DFT results

formula  case  method  remark  classical electron capture barrier at charge +1 from the configuration coordinate diagram [eV]  Marcus activation energy for electron capture by the defect in charge state +1 [eV]  Marcus barrier for hole capture in charge state 0 [eV]
4H-SiC  nearest-neighbor C_i–Mg_Si pair, k-type Si site, M = 1 μB (q = +1), M = 0 μB (q = 0), metastable structure at q = 0  hybrid DFT (HSE06)  it has rearranged away from the named sites; such barriers missed their lab check, and real ones can be far lower  1.74  0.59  0.08